## sinoite (Si2N2O), F replacing O adjacent to a Si vacancy, charge -2, spin 1/2, about C1 symmetry, nucleus: N with 2 Si at 1.68 Å, with the most spin
r2SCAN on HSE06 geometries results
remark: in a test radical the isotropic part was over 25% off the all-electron value
isotropic ¹⁴N hfcc: 70.2 MHz
¹⁴N anisotropic hyperfine constant b (A∥ = a + 2b): 35.1 MHz

## wurtzite AlN, N on the Al site, charge -1, spin 1/2, about Cs symmetry, nucleus: N with 4 Al at 1.80 to 2.22 Å, 2.7 Å from the atom with the most spin
DD-PBE0 on HSE06 geometries results
isotropic ¹⁴N hfcc: 2.55 MHz
¹⁴N anisotropic hyperfine constant b (A∥ = a + 2b): 1.46 MHz
e²Qq/h (¹⁴N): -0.44 MHz
local spin population from Voronoi analysis: 0.023 electrons

## beta-Si3N4 (P63/m), interstitial O next to interstitial O, charge -1, spin 1/2, about C1 symmetry, nucleus: N with 3 Si at 1.68 to 1.73 Å, 2.39 Å from the atom with the most spin
r2SCAN on HSE06 geometries results
remark: in a test radical the isotropic part was over 25% off the all-electron value
isotropic ¹⁴N hfcc: 20.1 MHz
¹⁴N anisotropic hyperfine constant b (A∥ = a + 2b): 3.98 MHz

## monoclinic HfO2 (P2_1/c, #14), C replacing O adjacent to N replacing O, charge +2, spin 1/2, on the O site with 3 Hf at a mean 2.08 Å and the O site with 3 Hf at a mean 2.08 Å, about C1 symmetry, nucleus: N with 1 C at 1.24 Å and 3 Hf at 2.25 to 2.63 Å, part of the defect, 1.24 Å from the atom with the most spin
r2SCAN on HSE06 geometries results
remark: in a test radical the isotropic part was over 25% off the all-electron value
isotropic ¹⁴N hfcc: 5.59 MHz
¹⁴N anisotropic hyperfine constant b (A∥ = a + 2b): 10.3 MHz

## θ-Al2O3 (C2/m, #12), N replacing O, charge +2, spin 1/2, on the O site with 3 Al at a mean 1.83 Å, about C1 symmetry, nucleus: N with 1 O at 1.38 Å and 2 Al at 1.91 to 2.08 Å, part of the defect and with the most spin
r2SCAN on HSE06 geometries results
remark: in a test radical the isotropic part was over 25% off the all-electron value
isotropic ¹⁴N hfcc: 51.9 MHz
¹⁴N anisotropic hyperfine constant b (A∥ = a + 2b): 37.9 MHz

## anatase (TiO2), N replacing O adjacent to H at an interstitial site, charge +1, spin 1/2, about Cs symmetry, nucleus: N with 1 H at 1.03 Å and 3 Ti at 2.07 to 2.47 Å, part of the defect and with the most spin
HSE06 results
remark: this charge is never the stable one
isotropic ¹⁴N hfcc: 24.3 MHz
¹⁴N anisotropic hyperfine constant b (A∥ = a + 2b): 38.2 MHz
e²Qq/h (¹⁴N): 5.10 MHz
η_Q: 0.56
local spin population from Voronoi analysis: 0.774 electrons
spin-up minus spin-down s occupation in the atom's PAW sphere: 0.019 electrons

## wurtzite GaN (P63mc), vacancy of Ga next to a vacancy of N, charge +3, spin 3/2, about Cs symmetry, nucleus: N with 3 Ga at 1.93 to 1.94 Å, with the most spin, mean of 3 alike
r2SCAN on HSE06 geometries results
remark: a state with opposed spins is lower; the ground state is unsure; in a test radical the isotropic part was over 25% off the all-electron value
isotropic ¹⁴N hfcc: 19.7 MHz
¹⁴N anisotropic hyperfine constant b (A∥ = a + 2b): 12.7 MHz

## B4 ZnO, N replacing O adjacent to a native Zn interstitial, charge +2, spin 1/2, about C1 symmetry, nucleus: N with 5 Zn at 1.97 to 2.20 Å, part of the defect and with the most spin
DD-PBE0 on HSE06 geometries results
isotropic ¹⁴N hfcc: 22.6 MHz
¹⁴N anisotropic hyperfine constant b (A∥ = a + 2b): 33.1 MHz
e²Qq/h (¹⁴N): 4.82 MHz
local spin population from Voronoi analysis: 0.721 electrons

## MgO (Fm-3m), N on O's site, charge 0, spin 1/2, about D3d symmetry, nucleus: N with 6 Mg at 2.13 to 2.14 Å, part of the defect and with the most spin
DD-PBE0 on HSE06 geometries results
isotropic ¹⁴N hfcc: 11.6 MHz
¹⁴N anisotropic hyperfine constant b (A∥ = a + 2b): 36.2 MHz
e²Qq/h (¹⁴N): 6.98 MHz
local spin population from Voronoi analysis: 0.803 electrons

## alpha-quartz SiO2, N replacing O, charge +1, spin 1, about C1 symmetry, nucleus: N with 2 Si at 1.80 to 1.81 Å, part of the defect and with the most spin
r2SCAN on HSE06 geometries results
remark: HSE06, which gave the structure, may spread the hole too far; in a test radical the isotropic part was over 25% off the all-electron value
isotropic ¹⁴N hfcc: 51.4 MHz
¹⁴N anisotropic hyperfine constant b (A∥ = a + 2b): -21.3 MHz

## h-BN (P6_3/mmc, #194), B vacancy adjacent to H at an interstitial site, at the measured lattice, charge -1, spin 1/2, about C2v symmetry, nucleus: N with 1 H at 1.02 Å and 2 B at 1.40 Å, 2.7 Å from the atom with the most spin
r2SCAN on HSE06 geometries results
remark: in a test radical the isotropic part was over 25% off the all-electron value
isotropic ¹⁴N hfcc: -5.43 MHz
¹⁴N anisotropic hyperfine constant b (A∥ = a + 2b): 0.29 MHz

## c-In2O3, N replacing O adjacent to N replacing O, charge +3, spin 1/2, about C1 symmetry, nucleus: N with 1 N at 1.18 Å and 2 In at 2.34 to 2.45 Å, part of the defect, 1.18 Å from the atom with the most spin
DD-PBE0 on HSE06 geometries results
isotropic ¹⁴N hfcc: 6.62 MHz
¹⁴N anisotropic hyperfine constant b (A∥ = a + 2b): 23.0 MHz
e²Qq/h (¹⁴N): 5.05 MHz
local spin population from Voronoi analysis: 0.409 electrons